HSE run on nitrided SiO2 on Si(001), Si dangling bond (backed by three Si, a centre of the Pb family) near the interface, 1.0 Å into the Si from interface 1 (remark: one site in one model; this method failed its lab check) finished: 0/-1 CTL with respect to the VBM of Si = 1.05 eV, E_CBM(Si) − ε(0/-1) = 0.08 eV, defect level (0/-1) above EV of a-SiO2 = 4.86 eV, thermodynamic transition level (0/-1), energy below the conduction band minimum of amorphous SiO2 = 2.61 eV
LDA on r2SCAN geometries run on TiSi [Pnma], slip by [010] on (101), between atomic planes 1.02 Å apart, axes b < c < a (remark: not checked against measurements) finished: unstable stacking fault energy γ_usf with relaxation only normal to the slip plane = 3110 mJ/m²
LAK + Boltzmann transport with a constant mean free path run on LaRu4B4 [P42/n], geometry optimized at the r²SCAN level (remark: not checked against measurements) finished: transverse orbital magnetoresistance Δρ/ρ at Bλ = 100 T nm (averaged over three axes) = 2.1 %, transverse orbital magnetoresistance Δρ/ρ at Bλ = 1000 T nm (averaged over three axes) = 49 %, three-axis-averaged longitudinal orbital magnetoresistance at Bλ = 100 T·nm = 0.93 %, three-axis-averaged longitudinal orbital magnetoresistance at Bλ = 1000 T·nm = 17 %
scalar-relativistic r2SCAN run on isolated system of one neutral tin atom and one neutral iridium atom, best candidate found for the electronic ground state finished: relative energy E_rel of the second-lowest vs. the lowest electronic configuration found at 0.4 Å = 0.42 eV, relative energy E_rel of the second-lowest vs. the lowest electronic configuration found at 0.45 Å = 0.77 eV, relative energy E_rel of the second-lowest vs. the lowest electronic configuration found at 0.5 Å = 0.83 eV, relative energy E_rel of the second-lowest vs. the lowest electronic configuration found at 0.9 Å = 0.93 eV, relative energy E_rel of the second-lowest vs. the lowest electronic configuration found at 1 Å = 0.31 eV, relative energy E_rel of the second-lowest vs. the lowest electronic configuration found at 1.1 Å = 0.47 eV
HSE06 on r2SCAN geometries run on amorphous Ga-Zn oxide (Ga:Zn = 5:1), Ga atom (neighbours O at 1.88, 1.88, 2.03 and 2.06 Å; nearest metal Ga at 2.85 Å; 2.18 Å from the defect) with the most spin in its sphere at an O vacancy holding two H (charge +1; as one H on metal and a hydroxyl; the missing O was bonded to 3 Ga; nearest metals Ga at 1.8 Å, Ga at 1.9 Å, Ga at 2.3 Å, Zn at 2.8 Å and Ga at 3.0 Å) (remark: a learned potential made the glass; this form is never the stable one in HSE06) finished: atomic s spin population ρs in the PAW sphere = 0.155 electrons, p-projected spin density integrated over the atomic PAW sphere = 0.110 electrons, d spin density integrated over the atom's PAW sphere = 0.009 electrons
a mean-field microkinetic model on rev-vdW-DF2 (worse than guessing on published processes) run on thermal atomic layer deposition of Ni2Si on the Ni-terminated (100) surface of δ-Ni2Si (lattice parameters b < a < c) by sequential exposure to Ni(CH2CHCH2)2 and SiH4, doses: 10 Pa for 2 s then 100 Pa for 10 s, with 5 s purges (remark: this model missed its lab check; growth from the precursor alone may be false; the precursor already loosens a ligand as it lands; the model has no sink for the precursor's carbon, so any that stays limits growth; saturation is unsure, as dense layers rebuild the surface; unlimited, CVD-like growth from an endless supply of gas, off the film's composition, with solid C favoured; the amount may depend on the film's assumed reach) finished: net growth per cycle of nickel at a deposition temperature of 200 °C = 47 atoms/nm², net growth per cycle of silicon at a deposition temperature of 200 °C = 94 atoms/nm², net growth per cycle of nickel at a deposition temperature of 300 °C = 670 atoms/nm², net growth per cycle of silicon at a deposition temperature of 300 °C = 1300 atoms/nm²
LAK on r2SCAN geometries run on amorphous 1:3:2 indium-gallium-zinc oxide, O atom (bonded to 1 In, 1 Ga and 1 Zn; 2.88 Å from the defect) at an O vacancy holding one H (charge -1; as H on metal; the missing O was bonded to 2 Ga and 1 Zn; nearest metals Zn at 1.9 Å, Ga at 2.0 Å, Ga at 2.7 Å, Ga at 3.2 Å and In at 3.4 Å) (remark: such values missed their lab check; a learned potential made the glass; metals trap two of the electrons, and in HSE06 such forms are almost never as stable as charge +1) finished: electric quadrupole coupling constant C_Q of the O-17 nucleus = 3.41 MHz
rev-vdW-DF2 run on reaction IrCp(CO)2* → Ir(CO)2* + (Cp)* on Al/Ir-terminated IrAl(110) (remark: this method puts whole depositions too far uphill) finished: surface reaction energy ΔE, each adsorbate in its own cell = -0.11 eV
ωB97M-V//r2SCAN+rVV10 run on α-cristobalite SiO2(101) with a single-silanol density of 4.9 × 10^14 cm⁻², etch step (*O)3Si(OH) + H2O(g) + H2O(g) → (*O)2Si(OH)2 + *OH + H2O(g) (H2O breaking the Si-O back bond, with a second H2O as the proton's relay), periodic surface cell, 1.63 nm² in area (remark: not checked against measurements; a better way to the gas may need less) finished: desorption energy (E_des) of the gas-phase product = 0.38 eV
B3LYP-D4/C-PCM run on fourth transition state in the aqueous cleavage of the In-As bond of In(OH)2(H2O)-AsH2 (a cluster model of InAs) by water (helped by NH3), 3 further explicit waters, etchant at 1 mol/L, a path on which the metal first binds the new group; at this point: In-As breaks finished: indium–arsenic separation along the bond to the leaving group = 3.457 angstrom, imaginary frequency (absolute value) = 41 cm^-1
a collision-limit estimate on ωB97M-V//PBE0-D3(BJ) run on gas-phase reaction Ti(NH2)(OMe)3 → Ti(OMe)3 + NH2 (remark: not checked against measurements) finished: upper-limit estimate of log10(k∞ / s⁻¹) at T = 200 °C = -16.0, upper-limit estimate of log10(k∞ / s⁻¹) at T = 300 °C = -9.7, upper-limit estimate of log10(k∞ / s⁻¹) at T = 400 °C = -5.4
rev-vdW-DF2//r2SCAN+rVV10 run on amorphous Al2O3 with 7.2×10¹⁴ OH/cm², MoCl5 adsorbed on a full inhibitor layer of pivalic acid (bound by tBuCOOH + OH* → C5H9O2* + H2O; 3.6 per nm²), less one molecule per cell,, 1.11 nm² of surface per supercell (remark: not checked against measurements; one patch of a glass that a learned potential made; the slab has a lower form) finished: energy of molecular adsorption, with negative values meaning bound = -0.71 eV